Simulation summary

tin monoxide, two-dimensional crystal, uniaxial strain ε$_{yy}$ = +4%, y in-plane and ⊥ shortest lattice vector by PBEsol -> effective mass of electrons 0.43 m₀
Li$_{3}$AlGa$_{2}$S$_{3}$Se$_{3}$ in Cm by r2SCAN (remark: doubtful) -> effective mass of electrons 0.44 m₀